Formula, Space group, System, Method, Remark, Result
rhombohedral TiBaO3, -, V_Ba center, r²SCAN with HSE06 band edges, -, number of unpaired spins in charge state +2 0.00; number of unpaired spins in charge state +1 1; number of unpaired spins in charge state 0 0.00; number of unpaired spins in charge state -2 0.00
CdMg2S3, Fdd2, "interstitial Mg (Mg_i) diffusion, ion charge: 2, path: the easiest", r²SCAN on a learned potential's paths, -, migration energy 0.99 eV
ZnCa5O6, C2/m, Ni_Zn center, r²SCAN with HSE06 band edges, -, (-/2-) thermodynamic transition level above the valence band edge 4.79 eV; (-/2-) thermodynamic transition level below the conduction band edge 0.36 eV
PbSe2, Pa-3, "V_Pb center, at the defect's most favorable μ limit", r²SCAN+rVV10 with HSE06 band edges, "further charges may be stable; From another starting structure this defect rearranged the whole cell, so a lower form exists, its energies are upper limits, and its levels may be wrong; Its formation energy is below zero at every Fermi level, so either the crystal takes up this defect in bulk, or a competing phase that would limit it isn't listed", formation energy in the -2 charge state with the Fermi level at the valence band maximum -0.20 eV; formation energy in the -4 charge state with the Fermi level at the valence band maximum 0.44 eV
kagome Sn2Fe3, R-3m, Mg in dilute solid solution, r2SCAN, it replaces Sn; with a chemical potential of 0.0 eV for the replaced atom, solution energy relative to the elemental solute 0.14 eV
monoclinic HfO2, P21/c, Ca on Hf's site next to Zr on Hf's site, r2SCAN, the host may rearrange around Ca_Hf–Zr_Hf(0); the host may rearrange around Ca_Hf(0), "pairing energy (Ca_Hf^0 + Zr_Hf^0 -> (Ca_Hf-Zr_Hf)^0, energy cost of separating the pair) 0.04 eV"
GdTi0.5Al0.5O3, Pnma, chemically disordered alloy, r²SCAN+U, -, mean first-shell distance R for Ti–O pairs 2.03 angstrom; mean first-shell distance R for Al–O pairs 1.94 angstrom
Zr4NbTe4, I4/m, "(110) surface, ending in Te over Zr", r2SCAN, -, γ_surf 0.41 J/m²